Interstitial C diffusion in rhodium silicide (RhSi) [No. 62] was studied in DFT-r2SCAN (remark: not checked against measurements), where its 3D migration energy barrier E$_{m}$ without zero-point correction equals 1.26 eV and its ZPE-corrected migration barrier for 3D diffusion equals 1.24 eV.

the reaction of adsorbed MoF$_{6}$ with adsorbed Zn to give adsorbed MoF$_{5}$ and adsorbed ZnF on Mo(110) pre-covered with 14.3 Zn atoms per nm² (cell cross-section 1.12 nm^2) was studied in optB88-vdW//rev-vdW-DF2 (remark: the same calculation in rev-vdW-DF2 missed its lab check on clean surfaces' barriers; the barrier may be too low, as DFT didn't follow the whole path; DFT didn't follow the whole path), where its activation barrier with respect to the separately adsorbed reactants equals 0.35 eV.